Calculated properties

At the vdW-DF-cx level, Zn2MoO4(SeO3) (P21) shows a unit-cell parameter a of 5.151 angstrom, a b lattice parameter of 8.298 angstrom, a c of 7.203 angstrom and an angle between the a and c axes of 98.78 deg.
At the PBE0 level, inyoite (CaB₃O₃(OH)₅·4H₂O) shows a unit-cell parameter a of 8.401 angstrom, a b lattice parameter of 12.188 angstrom, a c of 10.641 angstrom and an angle between the a and c axes of 113.99 deg.